First-principles data

LaAlTeO6 (P312) by HSE06 hybrid DFT -> calculated minimum direct band gap 5.90 eV, calculated SOC-corrected band gap 5.62 eV, ρ_calc 5.58 g cm⁻³, energy above the lowest-energy combination of other phases -37 meV per atom
Sr4Be2ZrSi3O14 (#8) by r2SCAN meta-GGA -> volume 13.2 Å³ per atom